First-principles data

LDA predicts that rhombohedral AsAlNP [R3m, No. 160] (remark: without LO-TO splitting) has a highest phonon wavenumber at q = 0 (without LO–TO splitting) of 662 cm-1.

PBEsol predicts that tetragonal MoWO<sub>6</sub> [P4mm, No. 99] (-1% biaxial strain in the (001) plane) has a strain energy of 3.612 meV atom⁻¹ and a mean biaxial stress (tension positive) of -3.987 GPa.

MACE-MPA-0 (machine-learned potential) gives Pb4SSeTe2 [P2/m] a bulk modulus of 42 GPa.

PBE predicts that CuAu-I-type Ga<sub>2</sub>AsSb has a V/N of 27 Å³/atom.

HSEsol gives monoclinic NiFeBa<sub>4</sub>O<sub>8</sub> [Pc, No. 7] (+0.75% biaxial strain in the (001) plane) a magnetization M of 0.4 Bohr magnetons per atom.

PBE predicts that cubic tantalum trialuminide [Pm-3m, No. 221] (on the lattice of TaIr3) has an average nearest-neighbour interatomic distance of 2.773 Å and a ⟨d⟩ from the Al site to its 12 NNs of 2.773 Å.

SevenNet-l3i5+D3(BJ) (machine-learned potential) gives orthorhombic PZT 50/50 [Pmm2, No. 25] (+1.6% biaxial strain in the (001) plane) a strain energy of 0.545 meV atom⁻¹ and a mean biaxial stress (tension positive) of 1.269 GPa.

r2SCAN gives In2AsSb [P-4m2] (on the lattice of In2PSb) a C44 of 32.73 GPa, a Poisson's ratio ν<sub>H</sub> in the Hill approximation of 0.324, a longitudinal sound speed in the polycrystalline material of 4.048 km/s, a transverse wave speed c<sub>T</sub> in a polycrystalline solid of 2.065 km/s and an elastic Debye temperature θ<sub>D</sub> of 221.2 K.

PBE predicts that hexagonal Ni<sub>13</sub>Y<sub>3</sub>B<sub>2</sub> [P6/mmm, No. 191] (+1.5% biaxial strain in the (0001) plane, other dimensions held) has an average DOS within approximately ±0.4 eV of the Fermi level of 0.815 states/eV per atom, a degree of spin polarisation around E<sub>F</sub> of -16.15 % and a maximum local spin moment of 0.239 μ_B.

PBE+D3(BJ) gives monoclinic Mo<sub>2</sub>W<sub>2</sub>S<sub>3</sub>Se<sub>5</sub> [Cm, No. 8] (-1% biaxial strain in the (100) plane) a calculated E<sub>g</sub> of 0.8 eV.

r2SCAN gives tetragonal Sn<sub>2</sub>Ba<sub>3</sub>Te<sub>7</sub> [I4/mmm, No. 139] (at 0.5 GPa) a V/N of 38 Å³/atom.

PBEsol predicts that tetragonal Ga<sub>4</sub>P<sub>2</sub>AsSb [I-4, No. 82] (+1.6% biaxial strain in the (110) plane) has a length of lattice vector a of 5.686 Å, a lattice parameter c of 11.45 Å, a mass per unit volume of 4.824 g cm⁻³, an average nearest-neighbour interatomic distance of 2.421 Å, a minimum first-shell coordination distance d<sub>min</sub> of As of 2.480 Å and a largest As–ligand distance in the first coordination shell of 2.502 Å.

PBE gives ZnLa2P2Te [P-6m2] (+1.5% biaxial strain in the (0001) plane) a strain energy of 3.136 meV atom⁻¹ and a mean biaxial stress (tension positive) of 1.032 GPa.

LDA predicts that tetragonal Mn<sub>2</sub>Co<sub>3</sub>Fe<sub>5</sub> [P4/mmm, No. 123] (remark: doubtful) has a magnetization M of 1.7 Bohr magnetons per atom.

r2SCAN+D3(BJ) gives monoclinic Al<sub>6</sub>Te<sub>2</sub>Se<sub>3</sub>S [Cm, No. 8] a V/N of 27 Å³/atom.

PBEsol gives Mg5Co9P7 [P-6] a V/N of 12 Å³/atom.

r2SCAN gives cubic praseodymium mononitride [Fm-3m, No. 225] (remark: doubtful: the cell isn't fully relaxed) a total DOS at the Fermi energy of 4.616 states/eV per atom, a mean magnitude of the group velocity on the Fermi surface of 0.395 10⁵ m/s, a degree of spin polarisation around E<sub>F</sub> of 97.97 % and a maximum local spin moment of 1.786 μ_B.

SevenNet-0 (machine-learned potential) gives orthorhombic TaSbS<sub>5</sub> [Amm2, No. 38] (remark: doubtful: it relaxed to a cell whose proportions differ from the given one's by over 8%; without LO-TO splitting) a highest phonon wavenumber at q = 0 (without LO–TO splitting) of 332 cm-1.

SevenNet-l3i5 (machine-learned potential) predicts that MgCdZnSe3 [P3m1] has a C44 of 14.63 GPa, a Poisson's ratio ν<sub>H</sub> in the Hill approximation of 0.340, a longitudinal sound speed in the polycrystalline material of 3.927 km/s, a transverse wave speed c<sub>T</sub> in a polycrystalline solid of 1.935 km/s and an elastic Debye temperature θ<sub>D</sub> of 216.0 K.

MACE-MPA-0 (machine-learned potential) predicts that trigonal Ni<sub>4</sub>LiNaO<sub>6</sub> [P-3m1, No. 164] has a V/N of 10 Å³/atom.

rev-vdW-DF2 predicts that hexagonal MoTaSe<sub>2</sub>Te<sub>2</sub> [P-6m2, No. 187] (+1.2% uniaxial strain along [1-100]) has an average DOS within approximately ±0.2 eV of the Fermi level of 0.577 states/eV per atom, a strain energy of 1.258 meV atom⁻¹ and a σ<sub>uniaxial</sub> (tensile > 0) of 1.454 GPa.

PBEsol predicts that rhombohedral Sr<sub>2</sub>Cl<sub>2</sub>BrI [R3m, No. 160] (+3.6% biaxial strain in the (0001) plane, other dimensions held) has a direction-averaged hole mass m<sub>h</sub> (harmonic mean) of 1.758 m₀, a strain energy of 15.07 meV atom⁻¹ and a mean biaxial stress (tension positive) of 1.842 GPa.

revPBE gives O3-type sodium cobalt oxide a direction-averaged hole mass m<sub>h</sub> (harmonic mean) of 4.591 m₀.

GLLB-SC gives Al2SeS [P-6m2] (+1.6% biaxial strain in the (0001) plane) a calculated E<sub>g</sub> of 2.2 eV.